According to r²SCAN, a neutral Va_Bi center in bismuth ruthenate (Bi₂Ru₂O₇) (space group Fd3̄m, #227) (Bi-rich) (remark: Another defect let the crystal relax to a form that is 3 meV per atom lower, so the crystal may be unstable, though in a metal so small a gain may come from the sampling of k-points) has a unrelaxed formation energy of 3.25 eV and a change of net moment of 0.8 μB. At the r²SCAN level, a neutral Va_Cu center in copper tungsten oxide (Cu₃WO₆) (space group Pa3̄, #205) (Cu-rich) shows a unrelaxed formation energy of 3.77 eV and a change of net moment of 1 μB. At the r²SCAN level, a neutral O vacancy in GdInO3 (space group P63cm) (site 4b at 1/3 2/3 0.25, O-rich) shows a unrelaxed formation energy of 4.43 eV and a change of net moment of 0.0 μB. At the r²SCAN level, a neutral Va_Co center in full-Heusler Co₂MnAl (Co-rich) shows a unrelaxed formation energy of 1.79 eV and a change of net moment of 2 μB. At the r²SCAN level, a neutral Va_U center in uranium nickel arsenide (UNi₂As₂) (space group P4/nmm, #129) (U-rich) shows a unrelaxed formation energy of 3.15 eV and a change of net moment of 2.2 μB. At the r²SCAN level, a neutral Va_Si center in praseodymium copper silicide (PrCuSi) (space group P6₃/mmc, #194) (Si-rich) shows a unrelaxed formation energy of 2.81 eV and a change of net moment without 4f moments of 0.0 μB. At the r²SCAN level, a neutral Va_Ba center in BaGeTeO₆ (space group P6̄c2, #188) (Ba-rich) shows a unrelaxed formation energy of 13.06 eV and a change of net moment of 2 μB. According to r²SCAN, a neutral Va_O center in barium titanium oxide (Ba₃TiO₅) (space group I4/mcm, #140) (site 4c at 0 0 0, O-rich) has a unrelaxed formation energy of 6.41 eV and a change of net moment of 0.0 μB. According to r²SCAN, a neutral Va_Y center in YMgIn intermetallic (space group P6̄2m, #189) (Y-rich) has a unrelaxed formation energy of 2.99 eV. At the r²SCAN+rVV10 level, a neutral Va_Se center in chromium diselenide (CrSe₂) (space group P3̄m1, #164) (Se-rich) shows a unrelaxed formation energy of 1.86 eV and a change of net moment of 0.2 μB. According to r²SCAN, a neutral Va_Cd center in magnesium cadmium oxide (MgCd₄O₅) (space group I4̄, #82) (Cd-rich) has a unrelaxed formation energy of 6.16 eV and a change of net moment of 2 μB. At the r²SCAN level, a neutral Va_N center in Ge₂ON₂ (space group Cmc2₁, #36) (N-rich) shows a unrelaxed formation energy of 3.68 eV and a change of net moment of 1 μB. According to r²SCAN, a neutral Va_Sb center in zinc antimonite (ZnSb₂O₄) (space group P4₂/mbc, #135) (Sb-rich) has a unrelaxed formation energy of 8.14 eV and a change of net moment of 1 μB. At the r²SCAN level, a neutral Ge vacancy in LaAl2Ge2 (space group P-3m1) (Ge-rich) (remark: ends as Al on Ge's site beside a vacancy of Al) shows a unrelaxed formation energy of 2.64 eV. According to r²SCAN, a neutral Ag vacancy in Ag3BiCd2O6 (space group C2/m) (site 4g at 0 0.35 0, Ag-rich) has a unrelaxed formation energy of 1.81 eV and a change of net moment of 0.0 μB. At the r²SCAN level, a neutral Va_Dy center in DyZn₂ intermetallic (space group Imma, #74) (Dy-rich) shows a unrelaxed formation energy of 3.18 eV.